PET-OMat-S (machine-learned potential) gives neutral N_i in alpha-silicon nitride (28-site supercell, μ_Si at the Si-rich limit) an energy of formation of 7.05 eV.

GGA-PBE predicts that neutral v_Pd in L12 Pd3Pt (32 atoms per supercell) (remark: doubtful) has an average DOS within approximately ±0.4 eV of the Fermi level of 1.583 states/eV per atom.

WC predicts that the (001) surface plane of C54 titanium disilicide (thickness t = 8.6 Å) has a work function Φ of 3.74 eV. As measured, TiSi2 (Fddd) has a work function of 3.95 eV.

LDA gives the (010) surface plane of ordered Sb2Te1.5Se1.5 [Cm] (thickness t = 8.3 Å) a mean nearest-neighbor separation of 2.679 Å, a distance between the top and bottom atomic planes of the slab of 11.79 Å and a minimum interatomic distance of 2.558 Å.

PET-MAD-S 1.6+D3(BJ) (machine-learned potential) predicts that the (001) surface plane of NaSb [P21/c] (thickness t = 5.6 Å) has a surface energy per unit area of 0.37 J m-2.

r²SCAN predicts that a two-dimensional (2D) nanosheet of Al6Te3Se2S has an average in-plane Young's modulus of the sheet of 69.67 N/m.

vdW-DF-cx predicts that a sheet of HfTaSe4 [P2/m] (1 layer) has an average DOS within approximately ±0.2 eV of the Fermi level of 0.378 states/eV per atom.

PW91 gives Cs2FI [P4/mbm] a calculated bandgap energy of 3.16 eV.